First-principles data

Q: What does G₀W₀@r2SCAN give for GeSiS₃ (space group P1̄)?
A: The computed band gap by G0W0 is 2.44 eV.

Q: What does G₀W₀@r2SCAN give for Mo₂Ta₂O₁₁ (space group R3̄m)?
A: The computed band gap by G0W0 is 4.56 eV.

Task: estimate the G₀W₀@r2SCAN result for barite-type RbClO₄.
Answer: computed band gap by G0W0 10.14 eV

Task: estimate the G₀W₀@r2SCAN result for GaZn₃S₄Cl (space group I4̄).
Answer: computed band gap by G0W0 3.79 eV

Q: What does G₀W₀@r2SCAN give for Hg₂SO₄F₂ (space group C2/c)?
A: The computed band gap by G0W0 is 3.28 eV.

Q: What does G₀W₀@r2SCAN give for Y3ScO6 (space group Ibca)?
A: The computed band gap by G0W0 is 6.32 eV.

Task: estimate the G₀W₀@r2SCAN result for GaTi2VO8 (space group Cmce) (against: water).
Answer: computed band gap by G0W0 2.53 eV

Q: What does G₀W₀@r2SCAN give for GaMgIO₆ (space group P4₂nm)?
A: The computed band gap by G0W0 is 3.64 eV.